Simulation summary

compound & case & functional & remark & ΔEB(Zn 2p) with respect to the pristine-film Zn average [eV] \\
\hline
low-density a-InGaZnO4 (ρ = 4.75 g/cm³) & Zn atom (neighbours O at 1.91, 1.94 and 2.21 Å; H at 1.55 Å; nearest metal Zn at 2.77 Å; 1.55 Å from the defect) at an O vacancy holding one H (charge -1; as H on metal; the missing O was bonded to 2 In and 1 Zn; nearest metals In at 2.1 Å, In at 2.1 Å, Zn at 2.2 Å, Zn at 2.7 Å and Zn at 3.6 Å) & HSE06 ΔSCF on r2SCAN geometries & not checked against measurements; a learned potential made the glass; metals trap two of the electrons, and in HSE06 such forms are almost never as stable as charge +1; without the cell's charged background, about 0.2 eV higher per unit of positive charge & -0.42 \\